Computed values

Y3RhPd2InSn2 [Amm2] by r2SCAN meta-GGA → interband ε2 (0.5 eV) 23, interband ε2 (0.75 eV) 14, interband ε2 (1 eV) 17, interband ε2 (1.25 eV) 23, interband ε2 (1.5 eV) 19, interband ε2 (2 eV) 17
CaMg<sub>3</sub>Pt [P2<sub>1</sub>/m, No. 11] by r2SCAN meta-GGA → interband ε2 (3 eV) 5.5, interband ε2 (5 eV) 2.8
Ba3SrPt8 [R3m] by r2SCAN meta-GGA → interband ε2 (0.5 eV) 36, interband ε2 (0.75 eV) 22, interband ε2 (1 eV) 21, interband ε2 (1.25 eV) 19, interband ε2 (1.5 eV) 23, interband ε2 (2 eV) 30
Pd<sub>7</sub>Cu<sub>4</sub>Zn [P-3m1, No. 164] by r2SCAN meta-GGA → interband ε2 (0.5 eV) 88, interband ε2 (0.75 eV) 54, interband ε2 (1 eV) 40, interband ε2 (1.25 eV) 32, interband ε2 (1.5 eV) 26, interband ε2 (2 eV) 17
La<sub>3</sub>Ag<sub>4</sub>Zn<sub>2</sub> [C2/m, No. 12] by r2SCAN meta-GGA → interband ε2 (3 eV) 5.6, interband ε2 (5 eV) 5.2
Ga<sub>6</sub>Al [P4/mmm, No. 123] by r2SCAN meta-GGA → interband ε2 (3 eV) 7.6, interband ε2 (5 eV) 1.6
Y<sub>2</sub>IrB<sub>10</sub> [Pbam, No. 55] by r2SCAN meta-GGA → interband ε2 (3 eV) 10, interband ε2 (5 eV) 9.3
BaGa<sub>3</sub>Ge [I4mm, No. 107] by r2SCAN meta-GGA → interband ε2 (0.5 eV) 50, interband ε2 (0.75 eV) 49, interband ε2 (1 eV) 29, interband ε2 (1.25 eV) 26, interband ε2 (1.5 eV) 24, interband ε2 (2 eV) 28
Ti<sub>6</sub>Rh<sub>7</sub>Ga<sub>16</sub> [Fm-3m, No. 225] by r2SCAN meta-GGA → interband ε2 (0.5 eV) 66, interband ε2 (0.75 eV) 41, interband ε2 (1 eV) 27, interband ε2 (1.25 eV) 27, interband ε2 (1.5 eV) 31, interband ε2 (2 eV) 23
MgNiZn4 [Pmma] by r2SCAN meta-GGA → interband ε2 (3 eV) 16, interband ε2 (5 eV) 4.3
Sc<sub>2</sub>Ni<sub>3</sub>Rh [R-3m, No. 166] by r2SCAN meta-GGA → interband ε2 (0.5 eV) 89, interband ε2 (0.75 eV) 62, interband ε2 (1 eV) 39, interband ε2 (1.25 eV) 34, interband ε2 (1.5 eV) 34, interband ε2 (2 eV) 27
Ba<sub>2</sub>Pt<sub>3</sub>CuGe<sub>4</sub> [P-4m2, No. 115] by r2SCAN meta-GGA → interband ε2 (0.5 eV) 56, interband ε2 (0.75 eV) 47, interband ε2 (1 eV) 31, interband ε2 (1.25 eV) 22, interband ε2 (1.5 eV) 17, interband ε2 (2 eV) 13
ordered Mn<sub>2</sub>CoGe<sub>0.5</sub>Si<sub>0.5</sub> [P-4m2, No. 115] by r2SCAN meta-GGA → interband ε2 (0.5 eV) 18, interband ε2 (0.75 eV) 42, interband ε2 (1 eV) 33, interband ε2 (1.25 eV) 32, interband ε2 (1.5 eV) 28, interband ε2 (2 eV) 28
Y<sub>2</sub>RuRhGe<sub>2</sub> [Pmc2<sub>1</sub>, No. 26] by r2SCAN meta-GGA → interband ε2 (0.5 eV) 48, interband ε2 (0.75 eV) 30, interband ε2 (1 eV) 28, interband ε2 (1.25 eV) 26, interband ε2 (1.5 eV) 21, interband ε2 (2 eV) 16
V4GaSn [P4/mmm] by r2SCAN meta-GGA → interband ε2 (3 eV) 25, interband ε2 (5 eV) 9.7
ScZn<sub>2</sub>In [Amm2, No. 38] by r2SCAN meta-GGA → interband ε2 (3 eV) 14, interband ε2 (5 eV) 9.8